{"compound": "silicon dioxide", "space_group": "P3121, #152", "system": "α-quartz structure, in shear on (01-11) along [2-1-10], other stresses relaxed", "method": "r2SCAN", "remark": "not checked against measurements; the indices depend on the axes' setting, which may be turned 180° about c from the usual one", "engineering shear strain at peak shear stress [%]": 29.8}
{"compound": "oxygen vacancy in 10:1:1 amorphous In-Ga-Zn oxide (In:Ga:Zn cation ratio)", "system": "177-atom sample no. 4, Fermi level at the conduction band minimum, against ½O2", "method": "DD-PBE0", "remark": "a learned potential made the glass; not checked against measurements; a lower path may be missing", "E_f + E_m (lowest formation energy, long-range migration barrier), q = +2 [eV]": 2.91}
{"compound": "IGZO", "space_group": "P2/m, #10", "system": "Zn-on-In antisite defect, Ga and Zn ordered in rows, charge 0, spin 1/2, on the In site with 6 O at a mean 2.19 Å, about C2h symmetry, nucleus: O with 1 Ga at 1.90 Å and 2 In at 2.16 Å, 2.82 Å from the atom with the most spin, mean of 2 alike", "method": "HSE06", "l = 1 component of the spin population in the atom's PAW sphere [electrons]": -0.003}
{"compound": "Mo(N(CH3)2)4* dissociation to Mo(CH3NCH2)(N(CH3)2)3* + H* on the Mo(110) slab with a pre-existing O adlayer of 4.6 atoms per nm²", "system": "1.75 nm² cell", "method": "r2SCAN+rVV10//rev-vdW-DF2", "remark": "the same calculation in rev-vdW-DF2 missed its lab check on clean surfaces' barriers", "forward barrier E_a,fwd, referenced to the adsorbed reactant [eV]": 0.50, "transition-state energy referenced to the vapour-phase reactant [eV]": -3.51, "transition-state energy relative to that on the clean surface, both referenced to the gas phase [eV]": 0.46}
{"compound": "interstitial hydrogen in amorphous indium zinc oxide (In:Zn = 5:1)", "system": "174-atom sample no. 3", "method": "DD-PBE0 + transition-state theory with r2SCAN prefactors", "remark": "a learned potential made the glass; the activation energy is too high, to judge by measurements; corrected for the glass's own relaxation", "E_a of defect diffusion in charge state +1, 100–400 °C [eV]": 1.05, "log10 D_0 (cm²/s), q = +1, 100–400 °C": -1.4}
{"compound": "the reaction Co(CH3N(CH3)CH2CHN(CH3)CH3)* → Co* + CH3N(CH3)CH2CHN(CH3)CH3* on Si-terminated CoSi2(111)", "method": "rev-vdW-DF2", "r(Co···N) of the scissile bond in the transition structure [Å]": 3.21, "magnitude of the imaginary frequency at the transition state in the rigid-slab approximation [cm^-1]": 202, "net Bader charge of the adsorbate at the transition state [e]": -0.76, "zero-point energy contribution to the forward activation barrier [eV]": -0.08}
{"compound": "Ru(0001) (clean surface)", "system": "Ru atom (bonded to 6 C, and to 3 Ru of the surface) of intact adsorbed (2,4-dimethylpentadienyl)(ethylcyclopentadienyl)ruthenium, coverage 0.99 per nm²", "method": "RPBE ΔSCF on r2SCAN+rVV10 geometries", "remark": "not checked against measurements; partly dissociated, with a bond stretched by over 18%; less sure for a transition metal in a compound", "core-level Ru 3d5/2 binding-energy shift (relative to Ru bonded to 10 C in gaseous Ru(EtCp)(dmpd), after adding the adsorbate-free surface's work function) [eV]": -0.86}
{"compound": "gas-phase dissociation Zr(MeCp)Me(OMe)⁺ → ZrMe(OMe)⁺ + MeCp", "method": "ωB97M-V//ωB97X-D3(BJ)", "remark": "not checked against measurements", "0 K dissociation energy [eV]": 4.76}
{"compound": "low-k organosilicate glass (SiCOH) with a 1:1 CH3:Si ratio (Si22C22O33H66 supercell)", "system": "reaction Si-O + HBr → Si-Br + H-O of one molecule with one Si-O bond, at one 1.63 Å bond picked as typical, with the attacked Si bonded to 3 O and 1 C, and the leaving O to 2 Si at an angle of 133° to the bond", "method": "r2SCAN+rVV10", "remark": "this method missed its lab check on reaction energies; the glass is a bond-switching model", "overall reaction energy from the free gas molecule and guest-free glass to the product (negative if downhill) [eV]": 0.46}
{"compound": "bare W(110) versus amorphous Si3N4 with surface densities of 4.3 nm⁻² NH2 and 4.3 nm⁻² NH", "system": "initial uptake of Mo(CO)6 after the inhibitor CF3COOH (100 Pa; a layer with a one-molecule gap in each cell wherever it stays), precursor at 10 Pa", "method": "transition-state theory on r2SCAN+rVV10 (no better than guessing on published processes)", "remark": "this method missed its lab check on sticking probabilities; first steps on ideal surfaces, not a film's selectivity; one patch of a glass that a learned potential made; the slab has a lower form; this approach missed its lab check on selectivity; uptake on Si3N4 may be too high; uptake on W(110) is rough", "log10[uptake rate on W(110) / uptake rate on Si3N4] at 150 °C": 14.0, "log10[uptake rate on W(110) / uptake rate on Si3N4] at 250 °C": 12.0, "log10[uptake rate on W(110) / uptake rate on Si3N4] at 350 °C": 10.7}
{"compound": "silicon-I", "system": "pair made of a substitutional Zn atom and a substitutional B atom, charge 0, spin 1/2, about Cs symmetry, nucleus: B with 3 Si at 2.04 Å, part of the defect, 4.29 Å from the atom with the most spin", "method": "r2SCAN on HSE06 geometries", "remark": "the ground state is unsure; probably depends on the cell's size", "e²qQ/h for ¹¹B [MHz]": 3.55, "site spin magnetisation (Voronoi-cell integration) [electrons]": 0.011}
{"compound": "isolated system of one neutral magnesium atom and one neutral ruthenium atom", "system": "lowest electronic state found, spin-unrestricted", "method": "scalar-relativistic r2SCAN", "N↑ − N↓ at 2.2 Å separation": 2, "N↑ − N↓ at 2.4 Å separation": 4}
{"compound": "gaseous WCl5(NH2)⁺", "system": "doublet, cation of: amidopentachlorotungsten", "method": "ωB97X-D3(BJ)", "Hirshfeld atomic charge of W [e]": 0.61, "minimum Hirshfeld charge on a single Cl atom [e]": -0.01, "most positive stockholder (Hirshfeld) charge of any Cl atom [e]": 0.09, "net charge on the amido ligand from Hirshfeld population analysis [e]": 0.31, "unpaired spin population on tungsten from Hirshfeld analysis": 0.00, "lowest Hirshfeld spin population among the chlorine atoms": -0.01}
{"compound": "the gas-phase ion-pair formation e⁻ + CF3CH2OCF2CHF2 → CHF2CFOCH2CF3⁺ + F⁻ + e⁻", "system": "parent molecule: 1,1,2,2-tetrafluoroethyl 2,2,2-trifluoroethyl ether", "method": "ωB97M-V//ωB97X-D3(BJ)", "remark": "not checked against measurements", "thermochemical onset at 0 K [eV]": 9.42}
{"compound": "β-Si3N4(10-10) surface with 4.5 NH2/nm² and 4.5 NH/nm²", "system": "reaction NH2* + aniline → NHPh* + NH3 (surface group's replacement), 1.32 nm² cell", "method": "transition-state theory on HSE06-D3(BJ)//r2SCAN+rVV10", "remark": "not checked against measurements", "decadic logarithm of the unimolecular rate constant (s⁻¹) for reaction of the adsorbed complex at 100 °C": -11.3, "decadic logarithm of the unimolecular rate constant (s⁻¹) for reaction of the adsorbed complex at 200 °C": -6.1, "decadic logarithm of the unimolecular rate constant (s⁻¹) for reaction of the adsorbed complex at 300 °C": -2.8, "decadic logarithm of the unimolecular rate constant (s⁻¹) for reaction of the adsorbed complex at 400 °C": -0.4}
{"compound": "bare RuAl(110)", "system": "surface Ru atom (bonded to 6 Al and 4 Ru, and to C of the adsorbate; 0.1 Å above the adsorbate-free surface's top heavy atom; one of 2 alike) beside intact adsorbed CF2, coverage 1.00 per nm²", "method": "r2SCAN on r2SCAN+rVV10 geometries", "remark": "at best metastable, as a reacted form is lower", "ground-state QTAIM charge of Ru [e]": -1.30, "final-state Bader charge of Ru, including the core-hole charge [e]": -1.25}
{"compound": "one H atom on free-standing monolayer h-BN with a divacancy", "method": "r2SCAN+rVV10", "remark": "r2SCAN+rVV10 missed the one such barrier measured; only between two bound sites, not for getting free; leaving the opening costs more", "sheet-crossing barrier E_b referenced to the landing site [eV]": 0.02}
{"compound": "Ir(111) with 8.8×10¹⁴ F/cm² on its terrace", "system": "etch step *IrF4 + *F → IrF5(g) (the Ir is an adatom, and takes F from the terrace), 1.02 nm² cell", "method": "transition-state theory on rev-vdW-DF2//r2SCAN+rVV10", "remark": "not checked against measurements; its electronic state is in doubt; the products lie above the transition state", "log k (k in s⁻¹) for barrier crossing from the initial state at 25 °C": 1.7, "log k (k in s⁻¹) for barrier crossing from the initial state at 250 °C": 6.5, "log k (k in s⁻¹) for barrier crossing from the initial state at 600 °C": 9.0}
{"compound": "β-gallium(III) oxide", "space_group": "C2/m, #12", "system": "pair made of the H interstitial and the Ga vacancy, charge -2, at a 4-fold site of Ga, 4-fold site of Ga and a 4-fold site of Ga, C1 symmetry, local vibrational mode: the highest of 2, mainly a stretch of O-H", "method": "r2SCAN", "H→D isotope shift of the defect's harmonic vibrational frequency [cm^-1]": -984.9, "ratio of harmonic wavenumbers before and after replacing the H atom in the defect with deuterium": 1.374, "¹⁶O → ¹⁸O isotope shift of the harmonic frequency for an O atom 0.97 Å from the defect H atom [cm^-1]": -11.7}
{"compound": "additional lead atom in the amorphous Al2O3 matrix", "system": "Fermi level at mid-gap", "method": "PBEsol on r2SCAN geometries", "remark": "not checked against measurements; a learned potential made the glass; this method may prefer other sites", "most stable charge state [e]": 2}
{"compound": "an isolated pair of neutral Br and Pd atoms", "system": "lowest electronic state found, spin-unrestricted", "method": "scalar-relativistic r2SCAN", "N↑ − N↓ at 0.8 Å separation": 1, "N↑ − N↓ at 0.9 Å separation": 1, "N↑ − N↓ at 1 Å separation": 1, "N↑ − N↓ at 1.1 Å separation": 1, "N↑ − N↓ at 1.2 Å separation": 1, "N↑ − N↓ at 1.3 Å separation": 1}
{"compound": "zincblende cadmium telluride", "space_group": "F-43m, #216", "system": "substitutional Zn impurity at the Cd site, neutral, 1e20 defects/cm³", "method": "PBEsol (partly with r2SCAN force constants) + T-matrix and Boltzmann transport", "remark": "the same calculation in r2SCAN missed its lab check; a lower structure may have been missed; this charge state may not be the stable one", "lattice thermal conductivity κ_L at 200 K [W m-1 K-1]": 9.04, "lattice thermal conductivity κ_L at 400 K [W m-1 K-1]": 3.94, "lattice thermal conductivity κ_L at 600 K [W m-1 K-1]": 2.31}
{"compound": "gallium-doped Hf0.5Zr0.5O2 in the polar Pca2_1 phase, Ga on 12.5% of cation sites with compensating V_O on 3.12% of O sites", "system": "stress-free, one quasi-random Hf14Zr14Ga4O62 cell, uniform polarization reversal with oxygen crossing the cation planes, through Pbcm", "method": "HSE06 on r2SCAN+rVV10 geometries", "remark": "includes an atom's hop to another site", "calculated energy gap (at the transition state) [eV]": 5.1}
{"compound": "amorphous Al2O3 surface at a coverage of 7.2 OH per nm²", "system": "surface O atom (bonded to H and 2 Al, and to Zr of the adsorbate; donating an H bond to O; 1.3 Å below the adsorbate-free surface's top heavy atom) beside intact adsorbed ZrCl4, coverage 0.90 per nm²", "method": "HSE06 ΔSCF on r2SCAN+rVV10 geometries", "remark": "its lab check passed, but had no case like this; one small patch, and a learned potential made the glass; the surface is metastable, as it has a lower form; a bond of the surface opens", "O 1s XPS peak position on a binding-energy scale zeroed at the adsorbate-free surface's vacuum level and calibrated with one measured line [eV]": 537.31, "O 1s binding energy shift relative to the substrate peak [eV]": 1.32}
{"compound": "H2SO4-induced splitting of Hf(OH)3-OHf(OH)3 (HfO2 model cluster) at its Hf–O bond under aqueous conditions", "system": "3 further explicit waters, etchant at 1 mol/L, its parts already together, a path on which the metal first binds the new group", "method": "B3LYP-D4/C-PCM", "remark": "this method missed its lab check; the metal has fewer neighbors than in many solids, so may react far more easily than its film; the metal may hold too few waters; ωB97M-V's barriers on metals are below measured ones; forms with a further bridge, which can be much lower, were left out", "free energy difference at 25 °C between the two points that fix the ωB97M-V barrier (upper minus lower) [kJ mol⁻¹]": 46.4}
{"compound": "gas-phase dissociative electron attachment e⁻ + ZnMe2(NH3) → ZnMe(NH3)⁻ (as loosely held pieces) + CH3", "method": "ωB97M-V//ωB97X-D3(BJ)", "remark": "not checked against measurements", "thermochemical onset at 0 K [eV]": 2.43}
{"compound": "monoclinic hafnia", "space_group": "P21/c, #14", "system": "substitutional Sn impurity at the Hf site, charge +1, spin 1/2, about C1 symmetry", "method": "PBEsol on HSE06 geometries", "summed spin population Σρ(Hf) [electrons]": -0.05, "summed spin population Σρ(O) [electrons]": 1.05, "summed spin population Σρ(Sn) [electrons]": 0.00}
{"compound": "cassiterite (stannic oxide)", "system": "substitutional Li impurity at the Sn site, charge -3, no free-carrier scattering, 1e20 defects/cm³", "method": "PBEsol (partly with r2SCAN force constants) + T-matrix and Boltzmann transport", "remark": "the same calculation in r2SCAN missed its lab check on dopants that give free carriers; the defect's scattering is probably a little low", "average phonon-defect scattering rate at 1.5 THz [ns⁻¹]": 3.6, "average phonon-defect scattering rate at 2 THz [ns⁻¹]": 12, "average phonon-defect scattering rate at 3 THz [ns⁻¹]": 78, "average phonon-defect scattering rate at 4 THz [ns⁻¹]": 100, "average phonon-defect scattering rate at 6 THz [ns⁻¹]": 150, "average phonon-defect scattering rate at 8 THz [ns⁻¹]": 120}
{"compound": "O interstitial in amorphous In-Ga-Zn-O (In:Ga:Zn = 2:1:3)", "system": "at a site where it rests at charge 0 as a peroxide ion, with O bonded to Zn at 1.99 Å, Zn at 2.01 Å, Zn at 2.41 Å, and O bonded to Zn at 2.05 Å, Zn at 2.18 Å, In at 2.27 Å, Fermi level at the conduction band minimum, against ½O2", "method": "DD-PBE0", "remark": "a learned potential made the glass; not checked against measurements, and a related check on crystals missed; a single hole may be bound too weakly; one site in one model", "E_f (q = -1) [eV]": 0.26}
{"compound": "polar orthorhombic (Pca21) ZrO2 with Al on 12.5% of the cation sites and compensating vacancies on 3.12% of the O sites, with the dopants filling adjacent cation planes in turn, normal to the polar phase's a axis", "system": "stress-free, Zr28Al4O62 cell", "method": "HSE06", "remark": "not checked against measurements; the polar phase is strongly distorted", "calculated energy gap (counting any defect levels) [eV]": 5.4}
{"compound": "a rearranged form of hydroxylated hexagonal La2O3(0001), with OH, after replacing 10.0 OH per nm² by Cl", "system": "1.20 nm² cell", "method": "rev-vdW-DF2//r2SCAN+rVV10", "remark": "a rebuilt layer, which a real surface needn't reach", "ΔV_vac relative to the unmodified surface, referenced to the bulk-like potential in the slab interior [eV]": 2.01}
{"compound": "amorphous In-Ga-Zn oxide (In:Ga:Zn = 1:3:2)", "system": "O atom (bonded to 2 Ga and 1 Zn at 1.85 to 1.98 Å) (the lower in coupling of 2 such), defect-free, quenched sample 1", "method": "LAK on r2SCAN geometries", "remark": "such values missed their lab check; a learned potential made the glass", "¹⁷O quadrupolar coupling constant C_Q [MHz]": 3.98}